Computed values

ordered NaIn0.5Ga0.5Te2 (I-42m, No. 121) | r2SCAN+rVV10 | ΔHf -0.72 eV atom⁻¹
Sr4Zn3Si20 (Pm-3n) | r²SCAN | mass per unit volume 3.34 g/cc | E_hull (compound itself excluded from the hull) 32 meV atom⁻¹ | atomisation energy per atom 4.09 eV atom⁻¹ | Fermi-level density of states 0.15 per eV per atom
Ni3InN (P6_3/mmc, No. 194) | r²SCAN | atomic volume 11.6 Å³ per atom
Nb3N5 (Cmcm, No. 63), (110) surface | r²SCAN | ionization potential (IP) 5.78 eV
Mg3AlV8O16 (P-4m2, No. 115) | r²SCAN | atomic volume 10.4 Å³ per atom
MgSc2O4 (Fd-3m, No. 227) | r²SCAN | atomic volume 11.9 Å³ per atom
copper chromate (Pnma, No. 62), (021) surface | r2SCAN+U+rVV10 | surface energy 0.58 J/m²
ScCuSn (F-43m, No. 216), elements: metals | r²SCAN | lowest energy change on exchanging the positions of two dissimilar atoms 3.42 eV
AlHfTe2 (P-3m1, No. 164) | r²SCAN | total magnetic moment per atom 0.00 μB per atom
Ba2SrIn2O6 (C2/m), (110) surface | r²SCAN | surface energy 0.69 J/m²
Li4Cd2As2S (P-3m1, No. 164) | r2SCAN+rVV10 | atomic volume 19.0 Å³ per atom
Zr3AsN3 (C2/m, No. 12) | r²SCAN | atomic volume 16.2 Å³ per atom
Mn2GaC MAX phase (P63/mmc), (0001) surface | r²SCAN | adsorption energy of intact N2 (r²SCAN) -0.67 eV
ordered Hf0.75Zr0.25O2 (P-42m, No. 111) | r²SCAN | total magnetic moment per atom 0.00 μB per atom
Zr3N (P6_322, No. 182) | DFT-LDA | total magnetic moment per atom 0.00 μB per atom
Li2MgCl4 (P4_122, No. 91) | r2SCAN+rVV10 | total magnetic moment per atom 0.00 μB per atom
ZnH(OH) (P213) | r²SCAN | atomic volume 9.3 Å³ per atom
Cu16B15PSe16S16 (P1) | r2SCANh | theoretical energy gap 1.51 eV
SiC (R-3m) | r²SCAN | mass per unit volume 3.18 g/cc | E_hull (compound itself excluded from the hull) 81 meV atom⁻¹ | atomisation energy per atom 6.36 eV atom⁻¹ [measured: SiC (alpha, wurtzite, P63mc): density 3.21 g/cm³ (300 K); SiC (phase not stated): cohesive energy 1230 kJ/mol, or 6.374 eV per atom (298 K, enthalpy of atomization at 25 C)]
Ni2Ir3Zn3 (Cmmm), (221) surface | r²SCAN | H2O adsorption energy (r2SCAN) -0.46 eV | NH3 adsorption energy (r2SCAN) -1.08 eV | H2O adsorption energy minus NH3 adsorption energy with the r2SCAN meta-GGA functional 0.62 eV
SbO2(OH) (P-1, No. 2) | r2SCAN+D4 | mass per unit volume 5.04 g/cc
Hf3Tl2C2 (R-3m) | r²SCAN | total magnetic moment per atom 0.00 μB per atom
NbMo2O6 (P4_2/mnm, No. 136), (101) surface | r²SCAN | surface energy 1.59 J/m²
NaLaTa2O7 (Imma) | HSE | theoretical energy gap 3.29 eV